Computed values

crystal, symmetry, method, formation energy [eV per atom]
IrSe2, Pnma, RPBE, -0.24